{"formula": "amorphous In2O3", "case": "O atom (bonded to 3 In; 2.58 Å from the defect) at an O vacancy holding one H (charge +1; as H on metal; the missing O was bonded to 4 In; nearest metals In at 2.3 Å, In at 2.4 Å, In at 2.5 Å, In at 2.5 Å and In at 3.0 Å)", "xc": "r²SCAN", "remark": "such values missed their lab check; a learned potential made the glass", "oxygen-17 quadrupolar coupling C_Q [MHz]": 4.63, "EFG asymmetry parameter η": 0.53}
{"formula": "bulk crystalline BaF2", "sg": "Fm-3m", "case": "etch reaction BaF2(s) + CH3OH(g) → BaF(OCH3)(g) + HF(g)", "xc": "RPBE//r2SCAN+rVV10", "remark": "only r2SCAN+rVV10 has a lab check's verdict", "overall reaction energy per atom removed [eV]": 3.55}
{"formula": "Si–Ge oxidation by H2O2(aq) in SiGe modeled as the Si(GeH3)(SiH3)(OH)-GeH3 cluster", "case": "3 further explicit waters, etchant at 1 mol/L, multistep oxidation", "xc": "ωB97M-V/SMD//B3LYP-D4", "remark": "this method missed its lab check", "Gibbs free energy of association of the separated reactants into the reactant complex at 25 °C [kJ mol⁻¹]": 19.6, "ΔG(INT) vs. separated reactants (adduct, 25 °C) [kJ mol⁻¹]": 77.6, "relative Gibbs energy of transition state 2 (separated reactants = 0), Ge–O formation with Si–Ge and O–O cleavage and 4 H transfers, 25 °C [kJ mol⁻¹]": 95.3, "G(product complex) − G(separated reactants) at 25 °C [kJ mol⁻¹]": -429.2}
{"formula": "Pd2Si", "sg": "P-62m", "case": "unsupported (10-10) film with a thickness of 1.68 nm, made, 21 atomic layers, both faces Pd-terminated and cut 0.34 Å above the next Si layer, 300 K, current along [0001]", "xc": "PBEsol on rescaled r2SCAN geometries", "remark": "not checked against measurements", "ballistic Landauer conductance per unit width at μ − E_F = -0.2 eV [G₀/nm]": 8.87, "ballistic Landauer conductance per unit width at μ − E_F = -0.1 eV [G₀/nm]": 7.36, "ballistic Landauer conductance per unit width at μ − E_F = +0.1 eV [G₀/nm]": 7.40, "ballistic Landauer conductance per unit width at μ − E_F = +0.2 eV [G₀/nm]": 7.84}
{"formula": "dangling bond of Si3≡C• type near the SiO2 interface with both polar faces of 4H-SiC (model 3)", "case": "0.7 Å into the 4H-SiC from interface 2, the C face, (000-1), of 4H-SiC against SiO2, total charge 0, reaction: C-H → bare C + H in a nearby bond", "xc": "r²SCAN", "remark": "one path at one site in one model; the bonds that change differ from those named; only H's modes are counted; the same calculation in HSE06 missed its lab check", "ZPE correction to the forward barrier (H) [eV]": -0.139, "ZPE correction to the forward barrier (D) [eV]": -0.098, "change in reverse barrier height due to zero-point energy, H case [eV]": -0.128, "ZPE correction to the reverse activation energy (D) [eV]": -0.091, "ZPE correction to ΔE_rxn with ordinary hydrogen (protium) [eV]": -0.010, "ZPE correction to the reaction energy (D) [eV]": -0.007}
{"formula": "substitutional gallium (Ga_Hf) near the interface in an amorphous HfO2-on-In3GaZn2O8 stack, both layers amorphous", "case": "0.1 Å into the amorphous In3GaZn2O8 from interface 1, at a site bonded to 6 O", "xc": "TASK", "remark": "one site in one model; involves a charge at which the stack's own anions bond to each other; the same calculation in HSE06 missed its lab check", "effective correlation energy U_eff at charge state 0 [eV]": -0.51}
{"formula": "a C dangling bond (backed by three C) near the interface of SiO2 on diamond(111)", "case": "0.9 Å into the diamond from interface 1", "xc": "r²SCAN", "remark": "one site in one model; the same calculation in HSE06 failed its lab check on Si and SiC", "transition level above valence band of diamond (0/-1) [eV]": 2.68}
{"formula": "CH3 adsorbed on Co/Si-terminated CoSi(100) precovered with 1.3 iPr-amd per nm²", "case": "1.56 nm² cell, iPr-amd: N,N'-diisopropylacetamidinate", "xc": "rev-vdW-DF2", "remark": "this method missed its lab check on clean surfaces; the clean surface's cell may differ in width", "adsorption energy penalty vs. the clean surface (positive = weaker binding) [eV]": 0.13}
{"formula": "the aqueous cleavage of the Si-O bond of Si(OH)3-OAl(OH)3⁻ (a cluster model of a silicate of Al) by H3PO4", "case": "3 further explicit waters, etchant at 1 mol/L, associative path", "xc": "LC-ωPBE-D3(BJ)/SMD//B3LYP-D4", "remark": "this method missed its lab check; includes the metal's uptake of water; the metal may hold too few waters; forms with a further bridge, which can be much lower, were left out", "Gibbs free energy of the first transition state (Si-O bond formation) relative to the separated reactants at 25 °C [kJ mol⁻¹]": 41.8, "free energy of intermediate 1 (adduct) at 25 °C with respect to the separated reactants [kJ mol⁻¹]": 31.0}
{"formula": "hexagonal GaN", "case": "Cd-Sc pair (Cd_Ga–Sc_Ga), charge 0, spin 1/2, about Cs symmetry, nucleus: Sc with 4 N at 2.04 to 2.07 Å, part of the defect, 5.2 Å from the atom with the most spin", "xc": "HSE06", "remark": "transition-metal guests' couplings missed their lab check", "⁴⁵Sc isotropic hfc constant [MHz]": 6.72, "(A_∥ − a_iso)/2 for the ⁴⁵Sc nucleus [MHz]": 1.90}
{"formula": "Si–Si bond scission in SiH3-SiH3 (Si cluster model) by aqueous OH⁻", "case": "no further explicit waters, etchant at 1 mol/L, associative path", "xc": "LC-ωPBE-D3(BJ)/SMD//B3LYP-D4", "remark": "this method missed its lab check; the vibrations don't confirm a saddle; with so few waters the separated reactants lie too high, so the etchant seems too reactive", "Gibbs free energy of the first transition state (Si-O bond formation) relative to the separated reactants at 25 °C [kJ mol⁻¹]": 33.1}
{"formula": "diffusion of the Si self-interstitial along the coincidence interface of Si-terminated NiSi2(111) with Ti-terminated TiN(111)", "case": "matched at 7:12 surface cells, rotated by 10.9°, TiN strained by -2.8% and -2.8%", "xc": "PBEsol", "remark": "the same calculation in r2SCAN missed its lab check; an idealized interface; the defect's lowest form includes an antisite, and might come apart", "defect formation energy at the boundary minus that of the same defect in bulk NiSi2 [eV]": -3.06}
{"formula": "amorphous SiO2 on amorphous InGaZnO4 (model 2)", "case": "O atom (bonded to 1 Si at 1.62 Å and 2 In at 2.04 to 2.36 Å; 3.1 Å from the defect's centre; 0.5 Å into the amorphous InGaZnO4 from the interface) at an O vacancy with added 2 H (charge +2; 1.1 Å into the amorphous SiO2 from the interface) in a stack", "xc": "HSE06 ΔSCF", "remark": "atoms' shifts narrowly missed their lab check; one small model of the interface", "O 1s chemical shift relative to the same atom in the absence of the defect [eV]": 1.05}
{"formula": "Zn/Sb co-substituted rutile TiO2 (1 Zn and 2 Sb per 16 f.u., each replacing one Ti)", "case": "lowest arrangement found, stress-free, space group P1", "xc": "HSE06 on r2SCAN+rVV10 geometries", "remark": "not checked against measurements; the rutile cell can't hold a distortion that may lower it; its symmetry isn't settled", "calculated bandgap energy [eV]": 3.44}
{"formula": "InSb (F-43m) with C on 1.56% of the Sb sites (2.3×10²⁰ cm⁻³)", "case": "periodic array of neutral dopants, at the undoped r2SCAN+rVV10 lattice, no spin-orbit coupling", "xc": "TASK on r2SCAN geometries", "remark": "the same calculation in HSE06 missed its lab check", "calculated band gap change of the undoped host at the same hole concentration in a jellium background [eV]": 0.002, "optical gap widening in a charged cell of the undoped host with as many holes and a uniform negative background [eV]": 0.272, "Drude effective mass of the pure host with as many valence-band holes on a homogeneous negative background [m_0]": 0.353, "bare plasma frequency ω_p of the pristine host at equal hole density in a uniform neutralising background [eV]": 0.938}
{"formula": "bare, unpassivated (110) GaAs", "case": "C atom (bonded to H, O and 2 C) of intact adsorbed AlMe2(OiPr), coverage 0.74 per nm²", "xc": "HSE06 ΔSCF on r2SCAN+rVV10 geometries", "remark": "not checked against measurements", "C 1s BE shift from gas-phase DMAI (reference atom: C bonded to H, O and 2 C) [eV]": -0.64}